Simulation summary

At the r²SCAN+rVV10 level, CuAuIn2Se4 in I-42m (remark: has imaginary modes; without LO-TO splitting) shows a highest zone-center phonon of 216 cm-1. At the r²SCAN level, Sr2AgF6 in Cmce (remark: without LO-TO splitting) shows a highest zone-center phonon of 448 cm-1.